| compound | symmetry | system | functional | remark | surface energy [J/m2] | experimental value |
|---|---|---|---|---|---|---|
| tungsten mononitride (WN) | P6₃mc, hexagonal | (101̄0) face, 7.5 Å thick film | GGA-PBEsol | - | 1.62 | - |
| PdPtTe₂(112̄0) | P3̄m1, trigonal | 8.4 Å thick film | GGA-PBE | doubtful: it includes the strain energy of another functional's geometry | 0.51 | - |
| L21 FeCo₂In(110) | - | 6.2 Å thick film | PET-OMat-S (machine-learned potential) | - | 1.59 | - |
| TiIrSi₂(010) | P2₁/m, monoclinic | 4.0 Å thick film | GGA-PBE | doubtful: it includes the strain energy of another functional's geometry | 1.47 | - |
| Ni2SbAs | P-6m2 | (11-20) surface, 9.4 Å film | r²SCAN | doubtful: it includes the strain energy of another functional's geometry | 1.00 | - |
| Cu2Al3 | P-3m1 | (10-11) surface, 8.8 Å film | SevenNet-0 (machine-learned potential) | - | 0.81 | - |
| ZrTa₂C₃(101̄0) | P3̄m1, trigonal | 11.0 Å thick film | PET-OMat-S (machine-learned potential) | - | 3.34 | - |
| CsKSnCl₆(110) | F4̄3m, cubic | 3.7 Å thick film | PBE+D3(BJ) | doubtful: it includes the strain energy of another functional's geometry | 0.19 | - |
| PdSn₄(001) | Ccce, orthorhombic | 6.4 Å thick film | PET-OMAD-S (machine-learned potential) | - | 0.74 | - |
| stannous sulfide (SnS) | Pnma, orthorhombic | (010) face, 6.0 Å thick film | r²SCAN | doubtful: it includes the strain energy of another functional's geometry | 0.44 | - |
| fcc palladium(111) | - | 17.9 Å thick film | LDA | doubtful: it includes the strain energy of another functional's geometry | 1.90 | Pd (fcc, Fm-3m): mean surface energy 2.1 J/m² |
| tin monocarbide (SnC) | P3m1, trigonal | (112̄0) face, 7.2 Å thick film | GGA-PBE | - | 0.71 | - |